PBE0 run on CaCl3Rb [P4/mbm, #127], with the lattice vectors of RbSrCl3 finished: calculated lowest direct band-gap energy E_dir = 6.965 eV
GAM run on CSe2 [P-3m1, #164] (remark: doubtful: it includes the strain energy of another functional's geometry) finished: energy per atom referenced to the Pbcn structure = 1139 meV/atom